## MgGa2Te4 (I-4)
HSE06 hybrid DFT results
calculated band gap: 2.18 eV

## Ca2MgTe3 (P6_3/mmc, hexagonal)
r²SCAN+rVV10 results
formation energy: -1.59 eV per atom